DFT results

a-InGaZnO (In:Ga:Zn = 3:1:1), O atom (of those within 4 Å) whose 1s level changes most at an O vacancy holding one H (charge -1; with two electrons trapped on metals) by HSE06 ΔSCF on r²SCAN geometries (remark: not checked against measurements; a learned potential made the glass; without the cell's charged background, about 0.2 eV higher per unit of positive charge; most sites may ionize in a larger cell; some sites aren't minima in HSE06; some sites include a lasting rearrangement of the glass; most sites are probably less stable than at charge +1) -> O 1s core-level binding energy shift relative to the O average in the defect-free film, averaged over the 3 sites bonded to 3 In and 1 Ga 0.23 eV, O 1s core-level binding energy shift relative to the O average in the defect-free film, averaged over the 5 sites bonded to 3 In and 1 Zn -0.42 eV, avg. ΔBE(O 1s) (3 sites bonded to 4 In, vs. mean O BE of the defect-free film) -0.66 eV